formula; system; method; remark; result
the reaction Mo(PhEt)2* → Mo(PhEt)* + PhEt* on Mo(321); PhEt: ethylbenzene; harmonic transition-state theory on optB88-vdW//rev-vdW-DF2; "the same calculation in rev-vdW-DF2 missed its lab check on barriers; an adsorbate's ring lies on the surface, and has nearly left its metal; the barrier may be too low, as DFT didn't follow the whole path"; "log10 of the forward rate constant in s⁻¹ (200 °C) 10.0; log10 of the forward rate constant in s⁻¹ (300 °C) 10.6; log10 of the forward rate constant in s⁻¹ (400 °C) 10.9; log10 of the backward rate constant in s⁻¹ (300 °C, per site at unit coverages) 7.7"
reaction of adsorbed Ir(hfac) with adsorbed H giving adsorbed Ir and adsorbed Hhfac on Ir(111); Hhfac: hexafluoroacetylacetone (enol), hfac: hexafluoroacetylacetonate; harmonic transition-state theory on r²SCAN+rVV10//rev-vdW-DF2; "the same calculation in rev-vdW-DF2 missed its lab check on barriers; only an estimate, as no saddle converged"; "log10 of the forward rate constant in s⁻¹ (200 °C, per site at unit coverages) -1.4; log10 of the forward rate constant in s⁻¹ (300 °C, per site at unit coverages) 0.7; log10 of the forward rate constant in s⁻¹ (400 °C, per site at unit coverages) 2.1; log10 of the backward rate constant in s⁻¹ (300 °C, per site at unit coverages) 4.8"
bond-breaking step HCOOH* → HCO* + OH* on Rh(111) with a pre-adsorbed (Cp) layer of 1.9 nm⁻²; supercell area of 1.57 nm²; harmonic transition-state theory on RPBE//rev-vdW-DF2; an adsorbed state may be short-lived; "log10 of the forward rate constant in s⁻¹ (200 °C) 3.8; log10 of the forward rate constant in s⁻¹ (300 °C) 5.3; log10 of the forward rate constant in s⁻¹ (400 °C) 6.3"
reaction chd* → cyclo[CH2CHCHCHCHCH]* + H* on Al/Ru-terminated RuAl(110); chd: 1,3-cyclohexadiene; harmonic transition-state theory on rev-vdW-DF2; this method missed its lab check on barriers; "log10 of the forward rate constant in s⁻¹ (200 °C) 11.7; log10 of the forward rate constant in s⁻¹ (300 °C) 11.9; log10 of the forward rate constant in s⁻¹ (400 °C) 12.0; log10 of the backward rate constant in s⁻¹ (300 °C, per site at unit coverages) 6.9; log10 of the reaction probability per collision from the gas (300 °C) 0.0"